First-principles data

According to HSEsol, monoclinic SbS2 (space group C2/m) has a calculated direct band gap of 1.403 eV.

At the HSE12 level, a (100) film of Co2PtNi3Al6 (about 12 Å thick ({102} on the underlying tetragonal axes), with Cu for the outermost Co) shows a magnetic moment per atom of 0.14 μ_B/atom.

According to PET-OMAD-S (machine-learned potential), RuRh2 (space group I4/mmm) has a V/N of 13.4 Å^3/atom.

According to r²SCAN, TaTi2NbAl4 (space group I4/mmm) has an average DOS within approximately ±0.4 eV of the Fermi level of 0.620 states/eV per atom and an E_mix (ref. TiNbAl2 and TaTiAl2, both P4/mmm) of 1.427 meV/atom.

At the HSE06 level, the (100) face of tetragonal NiCs2Br5 (space group I4mm) (15.0 Å film) shows a conduction band minimum below the vacuum level of 5.77 eV.

At the r²SCAN level, the (110) surface of Zr5Se4 (space group I4/m) (21.9 Å film) shows an average DOS within approximately ±0.2 eV of the Fermi level of 0.554 states/eV per atom.

At the PET-OMat-S (machine-learned potential) level, In2GaAlPAs3 (space group Fmm2) shows a ΔE_f of -0.32 eV per atom.

At the PET-OMat-S (machine-learned potential) level, the W_Ta defect in tetragonal RhVTa2 (space group P42/mmc) (1 in 16) shows a substitution energy of 0.36 eV.